CdHgO2 [Pmma], 1 + 1 superlattice | r²SCAN+D3(BJ) | reflectivity at 589 nm 26.04 % | n at 589 nm 2.905 | k at 589 nm 0.680 | n at 193 nm 1.735 | k at 193 nm 0.945
BiLuYO₂ [Cmmm, #65], (1,1) superlattice | r2SCAN (remark: doubtful) | reflectivity at 589 nm 7.983 % | n at 589 nm 1.780 | k at 589 nm 0.094
Cu₂HgSbS₄ [I-42m, #121] | r2SCAN | reflectivity at 589 nm 33.01 % | n at 589 nm 3.253 | k at 589 nm 1.155 | n at 193 nm 2.107 | k at 193 nm 1.802
TaHfSi [Pnma, #62] | r2SCAN | reflectivity at 589 nm 50.55 % | n at 589 nm 3.463 | n at 193 nm 2.017
Cu₆PtNi [P4/nmm, #129], (2,2) superlattice | r2SCAN | reflectivity at 589 nm 66.20 % | n at 589 nm 2.158 | k at 589 nm 3.945 | n at 193 nm 1.210 | k at 193 nm 1.810
Ag₃Mg₃Pt₂ [R-3m, #166], (1,1) superlattice | r2SCAN | reflectivity at 589 nm 61.45 % | n at 589 nm 1.978 | k at 589 nm 3.414 | k at 193 nm 1.476
BaAu2Ga2 [P4/nmm] | OFR2 | reflectivity at 589 nm 65.27 % | n at 589 nm 2.153 | k at 589 nm 3.854 | n at 193 nm 0.948 | k at 193 nm 1.837
Mg₂SrBaSi₂ [P4mm, #99] | r²SCAN+rVV10 | reflectivity at 589 nm 51.13 % | n at 589 nm 4.788 | k at 589 nm 2.386 | n at 193 nm 0.765 | k at 193 nm 1.706